DFT results

Compound & Space group & System & Theory & Remark & Result & expt. \\
\hline
GaPtZr$_{4}$ & I422, No. 97 & - & r2SCAN meta-GGA & - & unit-cell edge length a 6.709 angstrom; lattice parameter c 5.404 angstrom; mass density 8.598 g/cc; mean nearest-neighbour distance 2.814 angstrom; shortest interatomic distance 2.702 angstrom & - \\
Nb$_{4}$Pt & C2/m, No. 12 & (110) slab, film 13.0 angstroms in thickness & r2SCAN meta-GGA & - & mean nearest-neighbour distance 2.702 angstrom; vertical distance between the film's topmost and bottommost nuclei 11.81 angstrom; shortest interatomic distance 2.587 angstrom & - \\
Cu2CrS4 & I-42m & sheet, 1 layer & optB88-vdW & - & ionization potential (IP) 5.5 eV & - \\
BiLi$_{2}$O$_{6}$Ta & R3, No. 146 & Hf atom occupying a Ta lattice site (HfTa), 1 in every 7 substituted & DD-r2SCANH & - & calculated largest gap near E$_{F}$ 3.215 eV; calculated HOMO-LUMO energy gap ΔE$_{HL}$ 0.000 eV; net magnetic moment of the simulation cell (spin only) 1 Bohr magnetons; max. atomic spin moment m$_{s}$ 0.059 Bohr magnetons & - \\
Hf$_{4}$PSi & P4/mcc, No. 124 & - & r2SCAN meta-GGA & - & ΔH$_{f}$ -0.9 eV atom⁻¹ & - \\
wolframite-type zinc molybdate & - & Mn atom occupying a Mo lattice site (MnMo), 1 in every 4 substituted & HSE06 hybrid DFT & - & substitution energy 5.3 eV & - \\
elpasolite-type AlCs$_{2}$F$_{6}$Na & - & (110) slab, film 6.1 angstroms in thickness & PET-MAD-S 1.6 (machine-learned potential) & - & surface formation energy 0.4 J m⁻² & - \\
CaP$_{2}$Pd$_{2}$ & P2/m, No. 10 & neutral P on the Pd site (PPd) (site 2 of 2), 30-atom host supercell, chemical potentials taken from the elemental phases & MS1 & doubtful: it includes the strain energy of another functional's geometry & defect formation energy 2.6 eV & - \\
Bi$_{4}$Hf$_{5}$ & I4/m, No. 87 & (001) slab, film 5.7 angstroms in thickness & r2SCAN+D3(BJ) & - & WF 4.3 eV & - \\
trinickel aluminide & Pmmn, No. 59 & - & r2SCAN meta-GGA & - & ΔH$_{f}$ -0.4 eV atom⁻¹ & Ni3Al (cubic, Pm-3m): formation enthalpy = -153.1 kJ/mol (298 K) \\
Hf2S3 & - & (010) film, about 11 Å thick, with O for the outermost S & vdW-DF3-opt2 & - & WF 3.4 eV & - \\
low-temperature orthorhombic sodium cyanide & Pmmn, No. 59 & (001) slab, film 9.7 angstroms in thickness & MS1 & - & calculated lowest direct bandgap 5.213 eV & - \\
B$_{2}$CoGd & Cc, No. 9 & - & r2SCAN meta-GGA & - & average volume per atom 14 A^3/atom & - \\
L21 CuRh$_{2}$Sn & - & (110) slab, film 8.7 angstroms in thickness & HSE06 hybrid DFT & - & calculated VBM–CBM gap 0.0 eV & - \\
Al$_{2}$SeTe & P3m1, No. 156 & Cd atom occupying an Al lattice site (CdAl) (site 2 of 4), 1 in every 16 substituted & DFT-LDA & doubtful: the moment doesn't fit the electron count, so bands are partly filled on this k-mesh & net magnetic moment of the simulation cell (spin only) 0.520 Bohr magnetons; max. atomic spin moment m$_{s}$ 0.037 Bohr magnetons & - \\
C$_{3}$NbTa$_{2}$ & P$\bar{3}$m1, No. 164 & neutral C vacancy defect (VC) (site 3 of 3), 48-atom host supercell, chemical potentials taken from the elemental phases & DFT (PBEsol) & doubtful & defect formation energy 0.5 eV & - \\